{"compound": "amorphous In-Ga-Zn-O (In:Ga:Zn = 1:4:1)", "system": "Ga atom (bonded to 4 O at 1.81 to 1.87 Å), defect-free, quenched sample 4", "method": "r2SCAN with semicore states", "remark": "such values missed their lab check; a learned potential made the glass; the sign means little, as η is near 1", "quadrupole coupling C_Q of ⁷¹Ga [MHz]": -15.3}
{"compound": "amorphous Ga-Zn oxide (Ga:Zn = 1:1)", "system": "Ga atom (bonded to 4 O at 1.81 to 1.93 Å), defect-free, quenched sample 8", "method": "LAK on r2SCAN geometries", "remark": "such values missed their lab check; a learned potential made the glass; the sign means little, as η is near 1", "quadrupole coupling C_Q of ⁷¹Ga [MHz]": 12.5}
{"compound": "amorphous In-Ga-Zn-O (In:Ga:Zn = 1:2:1)", "system": "Ga atom (bonded to 5 O; 3.88 Å from the defect) at an O vacancy (charge 0; the missing O was bonded to 1 In and 2 Zn; nearest metals Zn at 1.6 Å, In at 1.6 Å, Zn at 1.9 Å, Ga at 3.4 Å and Ga at 3.6 Å)", "method": "r2SCAN meta-GGA", "remark": "such values missed their lab check; a learned potential made the glass; the sign means little, as η is near 1", "quadrupole coupling C_Q of ⁷¹Ga [MHz]": 8.8, "field-gradient asymmetry η": 0.90}
{"compound": "amorphous Ga-Zn oxide (Ga:Zn = 5:1)", "system": "Ga atom (bonded to 4 O; 3.46 Å from the defect) at an O vacancy (charge +2; the missing O was bonded to 2 Ga and 1 Zn; nearest metals Ga at 2.1 Å, Ga at 2.5 Å, Zn at 2.6 Å, Ga at 2.9 Å and Ga at 3.3 Å)", "method": "LAK on r2SCAN geometries", "remark": "such values missed their lab check; a learned potential made the glass; includes a lasting rearrangement of the glass", "quadrupole coupling C_Q of ⁷¹Ga [MHz]": -7.5}